Computed values

W₂Os₄GaSn (P4/mmm); DFT-PBEsol; volume: 15.0 Å³/atom
Mg₂Pb₅Se₇ (P1̄), Au substituting for Mg, 1 in every 4 substituted; DFT-r2SCAN; substitution energy: 3.36 eV
ZrPt3S3Se5 (Pm), Cl substituting for S (next to 2 Pt and 1 Zr), 1 in 6; r2SCAN+D3(BJ); substitution energy: 0.03 eV
MnCo₂ (Cmcm), (010) face, 6.3 Å thin film; MEAM (force field); surface energy: 1.73 J/m2
Pd₂NiTe₆ (C2/m), (010) face, 8.0 Å thin film; DFT-PBEsol; density of states within about 0.2 eV of the Fermi level: 0.504 states/eV per atom
TiW4 (I4/m); DFT (LDA); density of states within about 0.2 eV of the Fermi level: 0.564 states/eV per atom
β-cristobalite silicon(IV) oxide (I4̄2d); DFT-PBEsol; lattice constant a: 4.984 Å; lattice constant c: 7.336 Å; vs experiment: a = 5.07, c = 7.17 Å (β-cristobalite)
SiBiTe₃ (R3̄), 2D form, 3 layers thick; DFT (LDA); mean electron effective mass: 0.10 m_e